{"compound": "Cr5P3", "space_group": "P63/mcm, no. 193", "method": "r²SCAN", "relative change in magnetic moment per unit volumetric strain, (dM/M)/(dV/V)": 3.34, "bulk modulus under hydrostatic loading [GPa]": 115}
{"compound": "D019 WCo3", "space_group": "P63/mmc", "method": "r²SCAN", "elastic constant C11 [GPa]": 460, "elastic constant C12 [GPa]": 196, "elastic constant C13 [GPa]": 124, "elastic constant C33 [GPa]": 481, "elastic constant C44 [GPa]": 113}
{"compound": "Ba2SrGe2", "space_group": "P4/mbm, no. 127", "method": "r²SCAN", "Ba-5d N(EF) per eV per Ba atom": 0.69, "Sr-4d N(EF) per eV per Sr atom": 0.65, "Ge-4s N(EF) per eV per Ge atom": 0.009, "Ge-4p N(EF) per eV per Ge atom": 1.20}
{"compound": "C6H4CdN4S2", "space_group": "P21/m, no. 11", "method": "r2SCAN+rVV10", "energy above the convex hull [meV/atom]": 255, "cohesion energy [eV atom⁻¹]": 4.81, "D_calc [g cm⁻³]": 2.23}
{"compound": "Mo11Cr5", "space_group": "Pm, no. 6", "method": "r²SCAN", "saturation magnetic polarisation Js [T]": 0.012, "spin polarization at EF [%]": 2}
{"compound": "MgAu3", "space_group": "Cmcm, no. 63", "method": "r²SCAN", "DOS(EF) (with SOC) [per eV per atom]": 0.25}
{"compound": "Sc8MgC4", "space_group": "C2/m, no. 12", "method": "r²SCAN", "magnetic moment at the Mg site [Bohr magnetons]": -0.04}
{"compound": "NaSrLaH6", "space_group": "P3, no. 143", "method": "r2SCAN shifted to the HSE06 gap", "optical absorption edge at 1 μm⁻¹ (direct transitions only) [eV]": 4.56, "computed offset of the absorption onset above the band gap [eV]": 0.52, "optical absorption edge at 10 μm⁻¹ (direct transitions only) [eV]": 4.68, "optical absorption coefficient for vertical transitions at a wavelength of 589 nm [per μm]": 0.00, "limiting efficiency of a 0.5-micrometre-thick solar cell based on the direct absorption spectrum [%]": 0.0}
{"compound": "ordered Mg0.875Zn0.125", "space_group": "I4/mmm, no. 139", "method": "r²SCAN", "hyperbolic bandwidth [eV]": 0.00, "average imaginary part of the interband relative permittivity (800–2500 nm)": 61}
{"compound": "Ca2Zn7Ga", "space_group": "P-4m2, no. 115", "method": "r²SCAN", "N(EF) [per eV per atom]": 0.39}
{"compound": "Sr2Cu(BO3)2", "space_group": "C2/m", "method": "r²SCAN", "effective mass of electrons [m₀]": 5.10}
{"compound": "KAg2InCl6", "space_group": "R3, no. 146", "method": "r2SCAN+rVV10", "V/N [A^3/atom]": 25.6}
{"compound": "Cs3UNp2S6", "space_group": "C2/m, no. 12", "method": "r2SCAN+rVV10", "magnetic moment at the U site [Bohr magnetons]": 2.53, "magnetic moment at the Np site [Bohr magnetons]": 3.66}
{"compound": "LaMg6Ag2", "space_group": "P4/mmm, no. 123", "method": "r²SCAN", "Drude plasma frequency [eV]": 5.55, "rms band velocity at the Fermi level [×10⁵ m/s]": 7.38, "ρ·λ [×10⁻¹⁶ Ω m²]": 12.4, "lowest plasma frequency ωp [eV]": 4.30, "largest principal value of ωp [eV]": 6.09, "figure of merit ρλ along the optimal transport axis [×10⁻¹⁶ Ω m²]": 10.5}
{"compound": "SrMg2Sn", "space_group": "P4/nmm", "method": "r²SCAN", "Drude plasma frequency [eV]": 3.18, "rms band velocity at the Fermi level [×10⁵ m/s]": 7.26, "ρ·λ [×10⁻¹⁶ Ω m²]": 38.0, "lowest plasma frequency ωp [eV]": 0.86, "largest principal value of ωp [eV]": 3.85, "figure of merit ρλ along the optimal transport axis [×10⁻¹⁶ Ω m²]": 26.0}
{"compound": "WPt9Cu2", "space_group": "P4/mmm, no. 123", "method": "r²SCAN", "N(EF) [per eV per atom]": 0.94}